Computed values

Compound  Case  Method  Remark  Result
a-In-Zn-O (cation ratio In:Zn = 1:1)  hydroxyl's O at interstitial H (charge +1)  LAK ΔSCF on r2SCAN geometries  a learned potential made the glass; some sites aren't minima in HSE06; some sites include a lasting rearrangement of the glass  intersite spread in the chemical shift of the O 1s photoelectron binding energy (1σ, 28 sites) 0.40 eV
amorphous 2:1:1 indium-gallium-zinc oxide  O atom (of those within 4 Å) whose 1s level changes most at interstitial H (charge -1)  r2SCAN ΔSCF  not checked against measurements; a learned potential made the glass; some sites aren't minima in HSE06; some sites include a lasting rearrangement of the glass; most sites probably have a lower form  intersite spread in the chemical shift of the O 1s photoelectron binding energy (1σ, 32 sites) 0.39 eV
amorphous In-Ga oxide (In:Ga = 1:1)  hydroxyl's O at an O vacancy holding two H (charge +2)  HSE06 ΔSCF on r2SCAN geometries  a learned potential made the glass; some sites aren't minima in HSE06  intersite spread in the chemical shift of the O 1s photoelectron binding energy (1σ, 8 sites) 0.21 eV
non-crystalline In$_{2}$O$_{3}$  O atom (of those within 4 Å) whose 1s level changes most at interstitial H (charge -1)  r2SCAN ΔSCF  not checked against measurements; a learned potential made the glass; some sites aren't minima in HSE06; some sites include a lasting rearrangement of the glass; most sites probably have a lower form  intersite spread in the chemical shift of the O 1s photoelectron binding energy (1σ, 28 sites) 0.29 eV
amorphous In-Ga-Zn oxide (In:Ga:Zn = 3:2:1)  hydroxyl's O at interstitial H (charge -1; with two electrons trapped on metals)  HSE06 ΔSCF on r2SCAN geometries  a learned potential made the glass; most sites may ionize in a larger cell; some sites aren't minima in HSE06; some sites include a lasting rearrangement of the glass; most sites are probably less stable than at charge +1  intersite spread in the chemical shift of the O 1s photoelectron binding energy (1σ, 32 sites) 0.52 eV
a-Ga-Zn-O (cation ratio Ga:Zn = 1:2)  hydroxyl's O at interstitial H (charge +1)  LAK ΔSCF on r2SCAN geometries  a learned potential made the glass; most sites include a lasting rearrangement of the glass  intersite spread in the chemical shift of the O 1s photoelectron binding energy (1σ, 27 sites) 0.47 eV
amorphous 4:1:1 indium-gallium-zinc oxide  hydroxyl's O at an O vacancy holding two H (charge +2)  HSE06 ΔSCF on r2SCAN geometries  a learned potential made the glass; some sites aren't minima in HSE06; some sites include a lasting rearrangement of the glass  intersite spread in the chemical shift of the O 1s photoelectron binding energy (1σ, 7 sites) 0.34 eV
amorphous 3:1:2 indium-gallium-zinc oxide  O atom (of those within 4 Å) whose 1s level changes most at an O vacancy holding one H (charge +1)  LAK ΔSCF on r2SCAN geometries  not checked against measurements; a learned potential made the glass; some sites aren't minima in HSE06; some sites include a lasting rearrangement of the glass  intersite spread in the chemical shift of the O 1s photoelectron binding energy (1σ, 21 sites) 0.42 eV
a-In-Zn-O (cation ratio In:Zn = 1:5)  hydroxyl's O at interstitial H (charge +1)  HSE06 ΔSCF on r2SCAN geometries  a learned potential made the glass; some sites include a lasting rearrangement of the glass  intersite spread in the chemical shift of the O 1s photoelectron binding energy (1σ, 27 sites) 0.40 eV